DFT results

When a C atom (in C5H13O2Si; bonded to 3 H and O; one of 2 alike) of the adsorbed product of the step O-H* + Si(nPr)(OMe)3 → O-Si(nPr)(OMe)2* + MeOH on amorphous SiO2 surface at a coverage of 4.1 OH per nm² (adsorbed at an areal density of 0.69/nm²) is calculated with r2SCAN ΔSCF on r2SCAN+rVV10 geometries (remark: not checked against measurements; one small patch, and a learned potential made the glass; the surface is metastable, as it has a lower form; the product may have lower forms), the core-level C 1s binding-energy shift (relative to C bonded to 3 H and O in gaseous Si(nPr)(OMe)3) is 0.24 eV, the initial-state part of the C 1s shift (relative to C bonded to 3 H and O in gaseous Si(nPr)(OMe)3) is 0.83 eV and the final-state (screening) part of the C 1s shift (relative to C bonded to 3 H and O in gaseous Si(nPr)(OMe)3) is -0.59 eV. When a C atom (in C6H15O3Si; bonded to H, O and C, and to Si of the surface) of reacted Si(OEt)4 (split into C6H15O3Si (on Si) and C2H5O (on Si)) on clean Si(100)-p(2×2) with buckled dimers (adsorbed at an areal density of 0.85/nm²) is calculated with HSE06 ΔSCF on r2SCAN+rVV10 geometries (remark: not checked against measurements; other products may be lower), the core-level C 1s binding-energy shift (relative to C bonded to 2 H, O and C in gaseous Si(OEt)4) is -0.77 eV. When a C atom (in C9H9O3Ru; bonded to 3 C and Ru; one of 2 alike) of the adsorbed product of the step Ru(dmbd)(CO)3 → C9H9O3Ru* + H* (Ru(dmbd)(CO)3 dissociates at a C-H bond of one of the diene's methyls; dmbd = 2,3-dimethylbutadiene) on (2×2)-O_hcp/Ru(0001) at θ_O = 0.25 (adsorbed at an areal density of 0.99/nm²) is calculated with RPBE ΔSCF on r2SCAN+rVV10 geometries (remark: not checked against measurements; the product may have lower forms), the core-level C 1s binding-energy shift (relative to C bonded to 3 C and Ru in gaseous Ru(dmbd)(CO)3, after adding the adsorbate-free surface's work function) is -1.20 eV. When a C atom (bonded to 2 O and C) of intact adsorbed EtCOOH on surface-hydroxylated m-HfO2(-111) (2.3 OH_t and 2.3 OH_br per nm²) (adsorbed at an areal density of 0.76/nm²) is calculated with HSE06 ΔSCF on r2SCAN+rVV10 geometries (remark: not checked against measurements; at best metastable, as a reacted form is lower; less sure, as electrons probably drifted into a level that the hole pulls down), the core-level C 1s binding-energy shift (relative to C bonded to 2 O and C in gaseous EtCOOH) is -0.68 eV.